DFT results

[AM05] ordered Cs0.5Rb0.5 (space group P4/mmm): N(E) within ~0.2 eV of EF = 1.037 states/eV per atom, mean Fermi speed = 4.729 10⁵ m/s
[rSCAN] ScGaGe (space group P63/mmc): N(E) within ~0.2 eV of EF = 0.494 states/eV per atom
[WC] VTi2ZrN4 (space group P2/m), +2% biaxial strain in the (010) plane: N(E) within ~0.2 eV of EF = 0.439 states/eV per atom, near-EF spin polarization = -2.35 %, largest single-site spin moment (m_max) = 0.860 μB
[r2SCAN+rVV10] MoAs2 (space group C2/m): N(E) within ~0.2 eV of EF = 0.341 states/eV per atom
[WC] Pd2Ge (space group P6_3/mmc), at 6 GPa: N(E) within ~0.2 eV of EF = 0.526 states/eV per atom
[r²SCAN] SnGe2TeS2Se3, sheet: N(E) within ~0.2 eV of EF = 0.201 states/eV per atom
[MS2] Cu (space group Fm-3m): N(E) within ~0.2 eV of EF = 0.297 states/eV per atom, mean Fermi speed = 10.96 10⁵ m/s
[optB88-vdW] GaBPSb (space group R3m): N(E) within ~0.2 eV of EF = 0.373 states/eV per atom